Simulation summary

crystal	case	method	remark	result
AlN(10-10), with one OH on each top Al and one H on each top N, after adsorbing 4.3 HF per nm²	0.93 nm² cell	r2SCAN+rVV10	a rebuilt layer, which a real surface needn't reach; the starting surface has a lower form	mean atoms-in-molecules (AIM) charge by Bader partitioning for added F with Al coordination number 1 -0.90 e; d_F-Al (avg.), added F bound to 1 Al 1.701 Å
m-ZrO₂(-111), initially bare, θ(HF) = 0.8 nm⁻²	1.33 nm² cell	r2SCAN+rVV10	-	mean atoms-in-molecules (AIM) charge by Bader partitioning for added H with O coordination number 1 0.58 e; d_H-O (avg.), added H bound to 1 O 0.963 Å